{"formula": "ordered In0.6Ga0.4P", "sg": "P4/mmm", "xc": "r2SCAN", "E_f [eV per atom]": 0.1}
{"formula": "Sb3Ga3N5As", "sg": "P3m1", "case": "at the lattice parameters of In3Ga3N5As", "xc": "r2SCAN", "DOS within ~0.4 eV of EF [states/eV per atom]": 0.280}
{"formula": "Fe3Ba2O5", "sg": "Cmmm", "xc": "PET-OMat-S (machine-learned potential)", "remark": "doubtful: it relaxed to a cell whose proportions differ from the given one's by over 8%; without LO-TO splitting", "highest-frequency Γ mode without LO–TO splitting [cm⁻¹]": 537}
{"formula": "BiAlMg2O6", "sg": "R3", "xc": "HSE06", "theoretical electronic band gap [eV]": 3.2}
{"formula": "CuBa2O3", "sg": "Immm", "case": "uniaxial strain ε = +1.2% along [010]", "xc": "PET-OMAD-S (machine-learned potential)", "mean atomic volume [A^3/atom]": 17}
{"formula": "GaCrB2O6", "sg": "R-3", "case": "FM configuration", "xc": "DSH", "theoretical electronic band gap [eV]": 7.4}
{"formula": "ordered Zr0.8Ti0.2In", "sg": "P4/mmm", "xc": "SevenNet-0 (machine-learned potential)", "E_f [eV per atom]": -0.3}
{"formula": "TiZrHf2N4", "sg": "C2/m", "case": "(100)-plane biaxial strain: +3%", "xc": "PBEsol", "DOS within ~0.2 eV of EF [states/eV per atom]": 0.368, "energy relative to the unstrained structure [meV/atom]": 28.56, "mean in-plane stress (negative in compression) [GPa]": 13.84}
{"formula": "beta-Zn2V2O7", "sg": "C2/m", "case": "-4.5% biaxial strain in the (001) plane", "xc": "PBEsol", "remark": "doubtful: it relaxed to a cell whose proportions differ from the given one's by over 8%", "hole effective mass (harmonic mean over directions) [m_0]": 1.348, "energy relative to the unstrained structure [meV/atom]": 23.91, "mean in-plane stress (negative in compression) [GPa]": -7.332}
{"formula": "TlMgO6Br", "sg": "P-31c", "xc": "r2SCAN", "volumetric mass density [g/cm^3]": 6.487, "mean nearest-neighbour (NN) spacing [Å]": 1.878, "a [Å]": 5.100, "lattice parameter c [Å]": 9.197}
{"formula": "Al3Au7", "sg": "C2/m", "xc": "PET-OMat-S (machine-learned potential)", "mean atomic volume [A^3/atom]": 18}
{"formula": "NaNCO", "sg": "R3m", "case": "(0001)-plane biaxial strain: +2.4%", "xc": "LDA", "theoretical electronic band gap [eV]": 4.1}
{"formula": "RaSb2O6", "sg": "P-31m", "case": "(0001)-plane biaxial strain: +3%, cell clamped out of plane", "xc": "PBEsol", "theoretical Eg^dir [eV]": 2.373}
{"formula": "VIrRhCo", "sg": "Pmmm", "xc": "r2SCAN+rVV10", "DOS within ~0.2 eV of EF [states/eV per atom]": 0.522, "average band velocity magnitude at EF [10⁵ m/s]": 4.491}
{"formula": "Sn4S6SeTe", "sg": "R3m", "xc": "HSE06", "mean atomic volume [A^3/atom]": 25}
{"formula": "C12H18Cd2Cl4N6Te2", "sg": "P-1", "xc": "HSE06+D3(BJ)", "lowest ω_opt(Γ) (< 0 if imaginary) [cm⁻¹]": 36.71}
{"formula": "SnCdPb2Te4", "sg": "R3m", "xc": "TPSS", "theoretical Eg^dir [eV]": 0.705}
{"formula": "NbCrSr2O6", "sg": "C2/m", "case": "↑↓↑↓ spin stacking of (110) planes", "xc": "PBEsol", "magnetic moment per atom [μB/atom]": 0.0}
{"formula": "MgPbSSe", "sg": "R3m", "xc": "PET-OMat-S (machine-learned potential)", "compression modulus [GPa]": 56}
{"formula": "CoSn2", "sg": "I4/mcm", "xc": "vdW-DF3-opt2", "DOS within ~0.2 eV of EF [states/eV per atom]": 0.508}
{"formula": "LiCu2Au", "sg": "I-4m2", "case": "(110)-plane biaxial strain: +2.4%", "xc": "vdW-DF3-opt1", "mean atomic volume [A^3/atom]": 13}
{"formula": "SrRb2F2I2", "sg": "I4/mmm", "case": "at the lattice parameters of Rb2CaF2I2", "xc": "DD-r2SCANH", "theoretical Eg^dir [eV]": 6.651}
{"formula": "CoCdF5", "sg": "Immm", "case": "[010]–[001] shear strain: +1.2%", "xc": "PBEsol+DMFT", "highest long-lived on-site d-electron moment in the paramagnetic (PM) phase [Bohr magnetons]": 3.804, "max. instantaneous d moment [Bohr magnetons]": 3.827}
{"formula": "C3H6N10Te3", "sg": "P1", "case": "P = 2 GPa", "xc": "r2SCAN+D3(BJ)", "volumetric mass density [g/cm^3]": 3.607, "mean nearest-neighbour (NN) spacing [Å]": 1.354, "mean radius of the first coordination shell around the tellurium site [Å]": 2.185}